With PET-MAD-S 1.6 (machine-learned potential), we obtain for the Cu-Ga-Al compound Cu<sub>2</sub>Ga<sub>3</sub>Al<sub>3</sub> (P-4m2) a VRH shear modulus G of 20.17 GPa, a polycrystalline Young's modulus (Hill) of 56.24 GPa, a C11 of 146.5 GPa, a C12 of 60.44 GPa, a C13 of 59.42 GPa and a C33 of 146.2 GPa.